Computed values

We ran r2SCAN + SOC on electrons as charge carriers in WO3 (P2_1/c) and found that its Seebeck coefficient at 900 K (doping 1e+18 per cm³) is -697 μV/K, its Seebeck coefficient at 900 K (doping 1e+19 per cm³) is -499 μV/K, its Seebeck coefficient at 900 K (doping 1e+20 per cm³) is -302 μV/K and its Seebeck coefficient at 900 K (doping 1e+21 per cm³) is -126 μV/K.
When Sr2FeTaO6 (P21/c) (at 600 K) is calculated with r2SCAN+U, the lattice thermal conductivity (a) is 2.1 W/(m K), the lattice thermal conductivity (b) is 2.2 W/(m K) and the lattice thermal conductivity (c) is 1.9 W/(m K).
When SiSeS (P2_1/c) (T = 300 K) is calculated with r2SCAN+rVV10, the lattice thermal conductivity within one 100 nm grain (a) is 0.92 W/(m K), the lattice thermal conductivity within one 100 nm grain (b) is 2.4 W/(m K) and the lattice thermal conductivity within one 100 nm grain (c) is 4.3 W/(m K).
When ordered Zr0.5Ti0.5O2 (P2/c) (T = 300 K) is calculated with r²SCAN, the frequency below which heat is carried (50%) is 99 cm-1 and the frequency below which heat is carried (90%) is 331 cm-1.
When CaV3O8 (C2/m) is calculated with r2SCAN+U, the magnetisation is 0.073 T.
We ran HSE06 on electrons as charge carriers in Y2Mo3O12 (Pba2) and found that its Seebeck coefficient at 600 K (doping 1e+18 per cm³) is -666 μV/K, its Seebeck coefficient at 600 K (doping 1e+19 per cm³) is -468 μV/K, its Seebeck coefficient at 600 K (doping 1e+20 per cm³) is -271 μV/K and its Seebeck coefficient at 600 K (doping 1e+21 per cm³) is -86 μV/K.
We ran r²SCAN on melilite-type Ca2ZnSi2O7 and found that its strongest infrared line is 915 cm-1, its strongest infrared line's intensity is 1418 km/mol, its total infrared intensity is 7120 km/mol and its highest polar longitudinal frequency is 1091 cm-1.
When 3C-SiC (F-43m) (at 300 K) is calculated with r²SCAN, the frequency below which heat is carried (50%) is 196 cm-1 and the frequency below which heat is carried (90%) is 370 cm-1.
We ran r²SCAN on Ag3NSeO3 (R3c) and found that its volume is 14.9 Å³ per atom.
We ran r²SCAN on Y(BH4)3 (Fm-3c) and found that its energy above hull is 0.0 meV/atom, its cohesive energy is 3.51 eV/atom and its density is 1.33 g/cm³.
When ordered MgSe0.5S0.5 (P-4m2) is calculated with r²SCAN, the rms displacement along one axis at 0 K (Mg) is 0.060 Å, the rms displacement along one axis at 0 K (Se) is 0.046 Å and the rms displacement along one axis at 0 K (S) is 0.055 Å.
When DyNiIn2 (Cmcm) is calculated with r²SCAN, the plasma energy is 3.7 eV, the root mean square Fermi speed is 0.52 ×10⁶ m/s, the states of both spins at Fermi level is 0.40 per eV per atom, the electron phonon coupling lambda is 0.27, the transport electron phonon coupling is 0.29 and the phonon energy below which half of the transport coupling lies is 11 meV.
When hole transport in cubic perovskite LaGaO3 is calculated with r2SCAN + SOC, the Seebeck coefficient at 900 K (doping 1e+18 per cm³) is 939 μV/K, the Seebeck coefficient at 900 K (doping 1e+19 per cm³) is 741 μV/K, the Seebeck coefficient at 900 K (doping 1e+20 per cm³) is 542 μV/K and the Seebeck coefficient at 900 K (doping 1e+21 per cm³) is 344 μV/K.
We ran r2SCAN + SOC on hole transport in Sr3CaSn4O12 (Pm) and found that its Seebeck coefficient at 300 K (doping 1e+18 per cm³) is 676 μV/K, its Seebeck coefficient at 300 K (doping 1e+19 per cm³) is 479 μV/K, its Seebeck coefficient at 300 K (doping 1e+20 per cm³) is 286 μV/K and its Seebeck coefficient at 300 K (doping 1e+21 per cm³) is 123 μV/K.
We ran r²SCAN on Bi4V2O11 (Cm) and found that its electronic permittivity is 5.53, its ionic permittivity is 29.2, its refractive index is 2.35, its birefringence is 0.068, its reflectance below the gap is 0.163 and its electronic polarisability is 34.8 Å³ per formula unit. In experiments on Bi2VO5.5 (alloy), the refractive index is 2.4 (film, at 532 nm).
When Rb2Zn3S4 (Ibam) is calculated with r²SCAN (remark: without LO-TO splitting), the highest zone-center phonon frequency is 337 cm⁻¹.
We ran r²SCAN on Ba(PF6)F (P-1) and found that its formation energy is -3.35 eV per atom.
We ran r2SCAN + SOC on 2H-SnS2 (P-3m1) and found that its undoped carriers of each sign (900 K) is 9.2e+15 per cm³.
When BaC2O2N2 (R-3c) is calculated with HSE06, the electronic permittivity is 2.95, the refractive index is 1.72, the birefringence is 0.289, the reflectance below the gap is 0.070 and the electronic polarisability is 9.28 Å³ per formula unit.
When Bi2CuScS5 (Cmc21) is calculated with r2SCAN + SOC (remark: The undoped crystal's own electrons and holes change the coefficient by 10 μV/K or more up to 10¹⁸ per cm³ at 600 K and up to 10¹⁹ at 900 K, and the second set's often at heavier doping and lower temperature too. Those values, of which some even have their sign reversed, hang on the gap, and on giving electrons and holes the same relaxation time. r2SCAN usually makes a gap too narrow. HSE06 gives these bands a gap of 1.32 eV), the undoped conductivity over relaxation time (600 K) is 0.0045 ×10¹⁸ per Ω m s and the undoped conductivity over relaxation time (900 K) is 0.089 ×10¹⁸ per Ω m s.
We ran r²SCAN on Zn2MoO4(SeO3) (P2_1) and found that its elastic constant (C46) is 0.5 GPa.
When Pd5SnP (P4/mmm) is calculated with r²SCAN, the plasma energy is 4.6 eV, the root mean square Fermi speed is 0.54 ×10⁶ m/s, the coupling weighted logarithmic mean phonon energy is 12 meV, the coupling weighted root mean square phonon energy is 18 meV, the lambda times mean square phonon energy is 120 meV² and the phonon energy below which half of lambda lies is 12 meV.
We ran r²SCAN on Ag2NiGeS4 (P1) and found that its vibrational free energy (50 K) is 34 meV/atom, its vibrational free energy (100 K) is 29 meV/atom, its vibrational free energy (200 K) is 8 meV/atom, its vibrational free energy (298 K) is -23 meV/atom, its vibrational free energy (600 K) is -160 meV/atom and its vibrational free energy (1000 K) is -400 meV/atom.
When Ca2Ag3TaO6 (C2/m) (at 600 K) is calculated with r²SCAN, the lattice thermal conductivity is 3.4 W/(m K), the isotopically pure lattice thermal conductivity is 3.4 W/(m K), the lattice thermal conductivity in 100 nm grains is 2.5 W/(m K), the lattice thermal diffusivity is 1.3 mm²/s, the isochoric heat capacity is 2.56 MJ/(m³ K) and the heat capacity weighted anharmonic linewidth percent of frequency is 6.6.